First-principles data

Sr3Al3Ge2SbO14 (P321), at 300 K | r²SCAN | cubic anharmonic force as a percentage of the harmonic force at classical thermal displacements: 15 | 4ph percentage of the scattering rate of heat-carrying modes: 17 | percentage of lattice thermal conductivity from wave-like tunnelling: 22